Calculated properties

trigonal tellurium(0001), d_slab = 7.9 Å / LDA / surface formation energy 0.81 J/m^2
cobalt monoboride(001) in Pnma, d_slab = 5.8 Å / MACE-MPA-0 (machine-learned potential) / surface formation energy 2.54 J/m^2